Computed values

| formula | symmetry | theory | Fermi-level density of states g(EF) in the presence of SOC [per eV per atom] |
|---|---|---|---|
| Sr2Au3Zn4Al | P-4m2, no. 115 | r²SCAN | 0.47 |